Calculated properties

adsorbate-free GaAs(001)-β2(2×4), reaction Zn(CH3)2(g) → ZnCH3* + CH3* (dissociative adsorption) at the two atoms of one dimer (bare As and bare As), for a top dimer in a 2.55 nm² periodic cell; r²SCAN+rVV10; d_Zn-As (new bond, final state): 2.38 Å; d_C-As (new bond, final state): 1.99 Å
clean AlAs(110), reaction Zn(CH3)2(g) → ZnCH3* + CH3* (dissociative adsorption; ZnCH3 goes to the As atom and CH3 to the Al atom) at two bonded surface atoms (bare Al and bare As), 1.36 nm² cell; r²SCAN+rVV10; d_Zn-As (new bond, final state): 2.33 Å; d_C-Al (new bond, final state): 1.96 Å